Calculations on orthorhombic Cd3S5SeZn3 [Pmm2, No. 25] (under 12 GPa pressure) with DFT (r2SCAN) (remark: doubtful) yield a density of electronic states g(E) within roughly 0.4 eV on either side of the Fermi level of 0.049 states/eV per atom.